First-principles data

PBEsol gives cubic barium stannate [No. 221] (under an applied pressure of 12 GPa) a bulk elastic modulus of 207 GPa. In the lab, BaSnO3 (Pm-3m) at ambient pressure shows a bulk modulus of 145.87 GPa (ceramic, 298 K, 95% dense, derived from measured E and G).
PET-OMat-S (machine-learned potential) gives monoclinic Cu3AsS4 [No. 7] a bulk elastic modulus of 56 GPa.
PBEsol gives orthorhombic CaLaY2Te4 [No. 74] (62% unlike-species pairs, Imma ordering) a bulk elastic modulus of 59 GPa.
MEAM (force field) gives monoclinic MnCo2Ni8 [No. 12] a bulk elastic modulus of 190 GPa.